First-principles data

With r2SCAN meta-GGA, we obtain for the Au4CuGa2 (110) surface in Pbam, No. 55 (10.9 Å thick film) a work function of 4.8 eV.
Calculations on a neutral V_S center (site 3 of 3) in GaS in C2/m, No. 12 (supercell of 36 atoms, under sulfur-rich conditions) with r2SCAN+D4 yield a formation energy of 3.1 eV.
Calculations on an Al_Zn center (6-fold site) in Y2AuZn5 in P21/m, No. 11 (substituted fraction x = 1/20) with HSE06 hybrid DFT yield a mean density of states in a window of roughly ±0.4 eV centred on EF of 0.449 states/eV per atom.
Calculations on a neutral Ga vacancy in Ca2AuGa in P4/mmm (32-atom cell) with HSE06 hybrid DFT yield a mean density of states in a window of roughly ±0.4 eV centred on EF of 0.483 states/eV per atom.